Calculated properties

Compound	Space group	System	Method	Remark	Harmonic average of the effective mass of holes over crystal directions [m_e]
ZnH2O2	-	free-standing 2D crystal	r2SCAN	doubtful	1.310
monoclinic SnGe3TeSe3	Pm, no. 6	biaxial ε_∥ = +2.4%, (001) plane	r2SCAN	-	0.527
β-Si3N4	-	+3.6% strain applied along the [1-100] axis	revPBE	-	1.108
InGaAl4N6	P3m1	-	PBEsol	-	0.760